DFT results

At the DD-RSH-CAM level, a Zn interstitial defect in rhombohedral dibismuth tritelluride shows a distance from the Zn atom to its nearest neighbour, Te (charge +2) of 2.60 Å.